Calculated properties

* theta-Al₂O₃, Hᵢ center, charge 0, spin 1/2, about Cs symmetry: PBEsol on HSE06 geometries (remark: this charge is never the stable one) net spin magnetization summed over all Al sites 0.09 electrons, net spin magnetization summed over all H sites 0.50 electrons, net spin magnetization summed over all O sites 0.41 electrons